Computed values

B₅N₄As in Imm2, Al_{B} defect (next to 3 N), 1/25 substitution by SOGGA => density of states N(E) averaged over approximately E_F ± 0.4 eV 0.034 states/eV per atom
Ti₃Ge in Pm3̄n, Va_{Ge}⁰ defect, 32-atom host supercell by r²SCAN => density of states N(E) averaged over approximately E_F ± 0.4 eV 1.341 states/eV per atom